hexagonal Ge2NiZr6 [P-62m, hexagonal] by GAM -> formation energy -0.51 eV per atom
Lu3HfN4 [Cmmm] by PET-OMAD-S (machine-learned potential) -> formation energy -1.77 eV per atom